Y3RhSn3Ge2 [P-62m] by DFT-r2SCAN → absorption cross section per unit volume of a small sphere in water from 400 to 700 nm 13 μm²/μm³, absorption cross section per unit volume of a small sphere in water from 700 to 1350 nm 5.7 μm²/μm³
BaPdIn [C2/m] by DFT-r2SCAN → absorption cross section per unit volume of a small sphere in water from 400 to 700 nm 30 μm²/μm³, absorption cross section per unit volume of a small sphere in water from 700 to 1350 nm 5.7 μm²/μm³
MgPt7Si2 [I4/mmm] by DFT-r2SCAN → absorption cross section per unit volume of a small sphere in water from 400 to 700 nm 14 μm²/μm³, absorption cross section per unit volume of a small sphere in water from 700 to 1350 nm 3.8 μm²/μm³
ScNiPdAl [F-43m] by DFT-r2SCAN → absorption cross section per unit volume of a small sphere in water from 400 to 700 nm 23 μm²/μm³, absorption cross section per unit volume of a small sphere in water from 700 to 1350 nm 6.1 μm²/μm³
LaPtIn2 [Cmcm] by DFT-r2SCAN → absorption cross section per unit volume of a small sphere in water from 400 to 700 nm 16 μm²/μm³, absorption cross section per unit volume of a small sphere in water from 700 to 1350 nm 4.9 μm²/μm³
TaSeS [R3m] by r2SCAN+rVV10 → absorption cross section per unit volume of a small sphere in water from 400 to 700 nm 5.6 μm²/μm³, absorption cross section per unit volume of a small sphere in water from 700 to 1350 nm 2.6 μm²/μm³
Dy2Cu2In [P4/mbm] by DFT-r2SCAN → absorption cross section per unit volume of a small sphere in water from 400 to 700 nm 19 μm²/μm³, absorption cross section per unit volume of a small sphere in water from 700 to 1350 nm 5.7 μm²/μm³
Sr4Ni3Bi8 [P-4m2] by r2SCAN+rVV10 → absorption cross section per unit volume of a small sphere in water from 400 to 700 nm 30 μm²/μm³, absorption cross section per unit volume of a small sphere in water from 700 to 1350 nm 5.5 μm²/μm³
YHfPt [P4/nmm] by DFT-r2SCAN → absorption cross section per unit volume of a small sphere in water from 400 to 700 nm 20 μm²/μm³, absorption cross section per unit volume of a small sphere in water from 700 to 1350 nm 6.3 μm²/μm³
LaRu2Ga2C [P4/mmm] by DFT-r2SCAN → absorption cross section per unit volume of a small sphere in water from 400 to 700 nm 18 μm²/μm³, absorption cross section per unit volume of a small sphere in water from 700 to 1350 nm 5.9 μm²/μm³
CaMnN3 [Cmcm] by DFT-r2SCAN → absorption cross section per unit volume of a small sphere in water from 400 to 700 nm 22 μm²/μm³, absorption cross section per unit volume of a small sphere in water from 700 to 1350 nm 7.0 μm²/μm³
BaC8 [Fddd] by DFT-r2SCAN → absorption cross section per unit volume of a small sphere in water from 400 to 700 nm 61 μm²/μm³, absorption cross section per unit volume of a small sphere in water from 700 to 1350 nm 8.6 μm²/μm³
Nb2Ru3Ir3 [Pmmm] by DFT-r2SCAN → absorption cross section per unit volume of a small sphere in water from 400 to 700 nm 6.2 μm²/μm³, absorption cross section per unit volume of a small sphere in water from 700 to 1350 nm 4.1 μm²/μm³
CaRh2Ga5 [Immm] by DFT-r2SCAN → absorption cross section per unit volume of a small sphere in water from 400 to 700 nm 20 μm²/μm³, absorption cross section per unit volume of a small sphere in water from 700 to 1350 nm 5.3 μm²/μm³
Ga2BiAs [R3m] by r2SCAN+rVV10 → absorption cross section per unit volume of a small sphere in water from 400 to 700 nm 8.6 μm²/μm³, absorption cross section per unit volume of a small sphere in water from 700 to 1350 nm 2.5 μm²/μm³
Sr2Ga3Si2 [C2/m] by DFT-r2SCAN → absorption cross section per unit volume of a small sphere in water from 400 to 700 nm 12 μm²/μm³, absorption cross section per unit volume of a small sphere in water from 700 to 1350 nm 5.3 μm²/μm³
Rh5PtGa6 [Immm] by DFT-r2SCAN → absorption cross section per unit volume of a small sphere in water from 400 to 700 nm 17 μm²/μm³, absorption cross section per unit volume of a small sphere in water from 700 to 1350 nm 6.7 μm²/μm³
Mg2Pt5GaB2 [P4/mbm] by DFT-r2SCAN → absorption cross section per unit volume of a small sphere in water from 400 to 700 nm 17 μm²/μm³, absorption cross section per unit volume of a small sphere in water from 700 to 1350 nm 5.8 μm²/μm³
La2ZnGa10 [I4/mmm] by DFT-r2SCAN → absorption cross section per unit volume of a small sphere in water from 400 to 700 nm 10 μm²/μm³, absorption cross section per unit volume of a small sphere in water from 700 to 1350 nm 3.1 μm²/μm³
Rh2MnPb [Fm-3m] by DFT-r2SCAN → absorption cross section per unit volume of a small sphere in water from 400 to 700 nm 15 μm²/μm³, absorption cross section per unit volume of a small sphere in water from 700 to 1350 nm 6.9 μm²/μm³
YPd2Au3 [Imm2] by DFT-r2SCAN → absorption cross section per unit volume of a small sphere in water from 400 to 700 nm 17 μm²/μm³, absorption cross section per unit volume of a small sphere in water from 700 to 1350 nm 3.6 μm²/μm³
Sr2Ga5Ge [Cmcm] by DFT-r2SCAN → absorption cross section per unit volume of a small sphere in water from 400 to 700 nm 11 μm²/μm³, absorption cross section per unit volume of a small sphere in water from 700 to 1350 nm 4.4 μm²/μm³
tetragonal Mo2N by DFT-r2SCAN → absorption cross section per unit volume of a small sphere in water from 400 to 700 nm 8.5 μm²/μm³, absorption cross section per unit volume of a small sphere in water from 700 to 1350 nm 4.9 μm²/μm³
SrLaPd2P2 [P63/mmc] by DFT-r2SCAN → absorption cross section per unit volume of a small sphere in water from 400 to 700 nm 18 μm²/μm³, absorption cross section per unit volume of a small sphere in water from 700 to 1350 nm 8.5 μm²/μm³
Mg2Ir12P7 [P-6] by DFT-r2SCAN → absorption cross section per unit volume of a small sphere in water from 400 to 700 nm 10 μm²/μm³, absorption cross section per unit volume of a small sphere in water from 700 to 1350 nm 4.7 μm²/μm³
YCuZn [Pnma] by DFT-r2SCAN → absorption cross section per unit volume of a small sphere in water from 400 to 700 nm 27 μm²/μm³, absorption cross section per unit volume of a small sphere in water from 700 to 1350 nm 4.1 μm²/μm³
Ba2Pd6As3 [P-62m] by DFT-r2SCAN → absorption cross section per unit volume of a small sphere in water from 400 to 700 nm 19 μm²/μm³, absorption cross section per unit volume of a small sphere in water from 700 to 1350 nm 5.7 μm²/μm³
La6AsP3S2 [C2/m] by r2SCAN+rVV10 → absorption cross section per unit volume of a small sphere in water from 400 to 700 nm 9.7 μm²/μm³, absorption cross section per unit volume of a small sphere in water from 700 to 1350 nm 16 μm²/μm³
LaPtAu11 [C2/m] by DFT-r2SCAN → absorption cross section per unit volume of a small sphere in water from 400 to 700 nm 20 μm²/μm³, absorption cross section per unit volume of a small sphere in water from 700 to 1350 nm 4.5 μm²/μm³
Ba2LaPd4Sn3 [P-4m2] by DFT-r2SCAN → absorption cross section per unit volume of a small sphere in water from 400 to 700 nm 23 μm²/μm³, absorption cross section per unit volume of a small sphere in water from 700 to 1350 nm 8.0 μm²/μm³
YCu6O8Cl [Fm-3m] by DFT-r2SCAN → absorption cross section per unit volume of a small sphere in water from 400 to 700 nm 19 μm²/μm³, absorption cross section per unit volume of a small sphere in water from 700 to 1350 nm 7.8 μm²/μm³
Pt3GaB [P21/m] by DFT-r2SCAN → absorption cross section per unit volume of a small sphere in water from 400 to 700 nm 15 μm²/μm³, absorption cross section per unit volume of a small sphere in water from 700 to 1350 nm 5.5 μm²/μm³